We ran PBE on the (100) surface of RuRh5 (space group C2/m) (5.7 Å film) and found that its work function is 4.8 eV. When a neutral sulfur-on-selenium antisite defect (site 2 of 5) in Cd3Zn3SSe5 (space group P3m1) (supercell size: 36 atoms) is calculated with PBEsol, the average outward relaxation of the first-neighbor shell around the defect is -0.092 angstrom and the maximum change in position of a host atom is 0.096 angstrom. We ran LDA on the (11-20) GaAlN2 surface (space group P3m1) (4.7-Å-thick slab) and found that its electron affinity (EA) is 4.1 eV. We ran SevenNet-0 (machine-learned potential) on a neutral phosphorus-on-indium antisite defect in InGaP2 (space group Pmn21) ((001) biaxial strain ε = -2.25%, 32-atom cell, relative to the pure elements) and found that its formation enthalpy is 0.7 eV. We ran CHGNet 0.3.0+D3(BJ) (machine-learned potential) on a sheet of Ga2TeSe (space group R3m) (2 layers) and found that its cleaving energy is 0.4 J m⁻². We ran revPBE on the (100) VMnP surface (space group P4/nmm) (8.7-Å-thick slab) (remark: doubtful) and found that its net magnetization is 0.5 μ_B/atom. When Ta2Mo2CN (space group I-4m2) is calculated with PBEsol, the density of states within about 0.2 eV of the Fermi energy is 0.453 states/eV per atom, the Voigt–Reuss–Hill shear modulus is 158.8 GPa, the Hill Young's modulus E_H is 401.3 GPa, the elastic modulus C11 is 594.3 GPa, the elastic modulus C12 is 120.5 GPa and the elastic modulus C13 is 174.7 GPa. We ran PBE on a sheet of Sn4TeSSe2 and found that its E_vac − E_VBM is 3.8 eV. We ran SevenNet-0 (machine-learned potential) on the (001) m-HfO2 surface (5.2-Å-thick slab) and found that its γ_surf is 1.2 J m⁻². We ran r²SCAN on a neutral vacancy on the molybdenum sublattice (site 3 of 3) in NbMo3Se8 (space group Pmm2) (24-atom supercell, referenced to the pure elements) (remark: doubtful: it includes the strain energy of another functional's geometry) and found that its formation enthalpy is 5.5 eV. When gallium-site germanium (site 2 of 2) in In2Ga2SSe3 (space group P3m1) (on 1 of 8 sublattice sites) is calculated with PBE+D3 (remark: doubtful: the moment doesn't fit the electron count, so bands are partly filled on this k-mesh), the total magnetization of the cell is 0.614 μ_B and the largest local spin magnetic moment μ_spin is 0.068 μ_B. We ran PBEsol on InAlPAs (space group P3m1) and found that its theoretical bandgap is 1.2 eV.